Calculated properties

Q: What does PBEsol on r2SCAN geometries give for vacancy-mediated Ti diffusion in ruthenium monosilicide (RuSi) (Pm-3m) (on Si's site, paired with a vacancy of Si) (remark: not checked against measurements)?
A: The impurity–vacancy binding energy (positive if attractive) is 0.10 eV.

Q: What does harmonic transition-state theory on r2SCAN+rVV10//rev-vdW-DF2 give for HCHO* → CH2* + O* on acac-precovered Rh(111) (1.9 acac/nm²) (1.57 nm² cell, acac: acetylacetonate) (remark: the same calculation in rev-vdW-DF2 missed its lab check on clean surfaces' barriers; the slab's lower magnetic state isn't used)?
A: The log10(k_1/s⁻¹), forward step, T = 200 °C is 1.2, the log10(k_1/s⁻¹), forward step, T = 300 °C is 3.3, the log10(k_1/s⁻¹), forward step, T = 400 °C is 4.8 and the log10 k_b (s⁻¹ per site, unit coverages) at 300 °C is -0.1.

Q: What does r2SCAN+rVV10 give for aniline adsorbed on bare monoclinic ZrO2(001) (coverage 0.93 per nm², intact) (remark: the surface is metastable, as it has a lower form)?
A: The adsorption energy (negative if bound) is -1.54 eV.

Q: What does r2SCAN give for InSb (F-43m) with As on 3.12% of the Sb sites (4.5×10²⁰ cm⁻³) (periodic array of neutral dopants, at the undoped r2SCAN+rVV10 lattice, no spin-orbit coupling) (remark: not checked against measurements)?
A: The valence-band shift ΔE_v relative to the undoped crystal, aligned at the host cores is -0.017 eV, the Bloch spectral weight of the VB edge is 99 %, the As character at the top of the valence band is 1.3 %, the energy shift of the bottom of the conduction band on doping, with the cores of the host atoms lined up is -0.084 eV, the remaining spectral weight at the bottom of the conduction band is 96 % and the percentage contribution of arsenic to the conduction band minimum (CBM) is 1.8 %.

Task: estimate the rev-vdW-DF2 result for the band of the antisymmetric Ga-C stretch of CH3 bonded to Ga (2 modes per cell) at the reacting site after the step Hf-O-H* + GaMe3 → Hf-O-GaMe2* + CH4 (earlier: HfCl4 binds at O-H and loses Cl as HCl, then H2O replaces the grafted group's Cl with OH, releasing HCl (three times)) on α-cristobalite SiO2(101) surface with 4.9 single silanol groups per nm² (1.6 nm² cell) (remark: such values missed their lab check in r2SCAN+rVV10; the product may have lower forms; less sure, as it couples to atoms that were held).
Answer: ω_harm (intensity-weighted mean) 592 cm-1

Task: estimate the HSE06 result for V_In near the Al2O3/In0.5Ga0.5As(110) interface (7.0 Å into the In0.5Ga0.5As from interface 2, the lower (110) face of In0.5Ga0.5As against Al2O3, at a site bonded to 4 As, Fermi level at the VBM of In0.5Ga0.5As, against tetragonal In) (remark: one site in one model; the defect moves or rebonds away from this site; a hybrid's energy for a metal is a doubtful reference; not checked against measurements).
Answer: defect formation energy in charge state +3 2.78 eV, defect formation energy in charge state +2 3.14 eV and defect formation energy in charge state +1 2.89 eV

Task: estimate the dielectric-dependent r2SCAN hybrid on r2SCAN geometries result for Cu interstitial at the Ga-core 30° Shockley partial dislocation in gallium(III) antimonide (GaSb) (F-43m) (Burgers vector 1/6⟨112⟩, line along ⟨110⟩, glide plane (111), core structure: glide set, with its core atoms paired along the line, one defect per 17.3 Å of line) (remark: the same calculation in r2SCAN missed its lab check in Si; includes the potential of a charged line, which depends on the cell; an electronic state is unsure).
Answer: defect–dislocation interaction energy at defect charge q = +1, with attraction counted as positive 0.49 eV

Task: estimate the PBEsol on r2SCAN+rVV10 geometries result for a short-circuited Pt(111)/wurtzite AlN(0001)/Pt(111) capacitor (8 cation planes thick, fcc Pt strained to fit the film, abrupt single-domain model, with 1/3 H added for each outermost cation at its top interface, polarized away from the top interface) (remark: not checked against measurements; an electrode reconstructed; an electrode reconstructed in the reference capacitor; includes any change in the interface's reconstruction).
Answer: uncorrected E_add(H) relative to the stoichiometric interface and H2 at 0 K -0.73 eV per H added